Simulation summary

Q: What does LAK on r²SCAN geometries give for an In atom (neighbours O at 2.09, 2.13, 2.17, 2.32 and 2.44 Å; H at 1.79 Å; nearest metal Ga at 2.98 Å; 1.79 Å from the defect) at an O vacancy holding one H (charge 0; as H on metal; the missing O was bonded to 2 In and 1 Ga; nearest metals Ga at 1.9 Å, In at 2.3 Å, Zn at 2.7 Å, In at 2.7 Å and In at 3.6 Å) in InGaZnO4 (amorphous, quench rate = 270 K/ps) (remark: a learned potential made the glass; it may ionize in a larger cell; this form is never the stable one in HSE06)?
A: The net s spin on the atom (in its PAW sphere) is 0.002 electrons, the net p spin on the atom (in its PAW sphere) is 0.003 electrons and the net d spin on the atom (in its PAW sphere) is 0.002 electrons.